Simulation summary

According to BEEF-vdW, Fe_Ga in Ni₂GaGeO₆ in R3 (site fraction 1/4) (remark: doubtful: it includes the strain energy of another functional's geometry) has a ΔE_sub of 2.0 eV.